Calculated properties

unsupported (001) nanosheet comprising 6 cationic layers of orthorhombic Pca21-Hf0.5Zr0.5O2, polar axis c, Hf and Zr in alternate planes, with 2 × (F⁻ added on the positive face and O replaced by F on the negative face) per 26 Å² cell, faces named by its polarization as cut; r2SCAN+rVV10 (remark: not checked against measurements); energy of the parent bulk crystal relative to the bulk monoclinic (P21/c) phase 39.3 meV per cation
Pbcn ZrO2 (110) slab in vacuum (2 cation layers), indices based on a 5.0 × 5.6 × 5.2 Å unit cell, bare surfaces, symmetry preserved; r2SCAN+rVV10 (remark: not checked against measurements); energy of the parent bulk crystal relative to the bulk monoclinic (P21/c) phase 142.5 meV per cation
a free-standing (101) film of 8 cation layers cut from polar orthorhombic (Pca21) HfO2, polar axis c, 1×2 cell, with 3 × (F⁻ added on the positive face and O replaced by F on the negative face) per 73 Å² cell; one-shot HSE06 on r2SCAN+rVV10 orbitals and geometries (remark: not checked against measurements); energy of the parent bulk crystal relative to the bulk monoclinic (P21/c) phase 71.9 meV per cation; change in ionization potential relative to the bare film (from the bulk VBM, averaged over both surfaces) 1.01 eV